DFT results

Within B3LYP-D4/C-PCM with no outer waters, the aqueous [Zn(C$_{2}$H$_{4}$NO$_{2}$)(H$_{2}$O)$_{4}$]⁺ ion (octahedral, singlet, ligand bound by 1 amine N and 1 carboxyl O; ligand, in any protonation state: glycinate) is found to have a Zn–O(carboxyl) bond length of 2.072 Å, a bond distance between the zinc centre and the ligand's amine N atom of 2.111 Å, a shortest Zn–O(water) distance of 2.142 Å and a longest Zn–O(aqua) distance of 2.188 Å.
H$_{2}$O on clean Cu(111) (1.14 intact molecules per nm²) was studied in r2SCAN+rVV10, where its minimum O-Cu distance between adsorbate O and surface Cu equals 2.21 Å and its maximum adsorption-induced O–H bond length change equals 0.007 Å.